AlMe2Cl adsorbed on GaN(0001), with three F for every four top Ga atoms (0.95 intact molecules per nm²) was studied in rev-vdW-DF2//r2SCAN+rVV10 (remark: not checked against measurements; the slab has an unscreened polarization field; at best metastable, as a reacted form is lower in r2SCAN+rVV10; a bond of the surface opens), where its adsorption energy relative to ½ [AlMe2Cl]2 equals -2.12 eV.
Within RPBE-D3(0) on r2SCAN+rVV10 geometries, one O2 molecule on freestanding O-doped porous monolayer h-BN (one N and the three adjacent atoms removed, O substituting for the 6 rim atoms) (remark: r2SCAN+rVV10 missed its lab check on the few such cases measured) is found to have an adsorption energy at the physisorption minimum (negative for binding) of -0.088 eV.
AlCl3 on O-precovered Pt(111) (quarter monolayer, fcc hollows, 2×2 periodicity) (0.94 intact molecules per nm²) was studied in rev-vdW-DF2 (remark: not checked against measurements), where its E(adsorbate/surface) − E(surface) − ½E(Al2Cl6) equals -1.14 eV.
atomic B on the ferromagnetic Co(0001) surface (boron coverage of 2.1 nm⁻², most stable position) was studied in BEEF-vdW on rescaled rev-vdW-DF2 geometries (remark: the same calculation in rev-vdW-DF2 missed its lab check on pure metals), where its E_ads(B) vs. BH3(g) − 3/2 H2(g) (exothermic if < 0) equals -0.09 eV.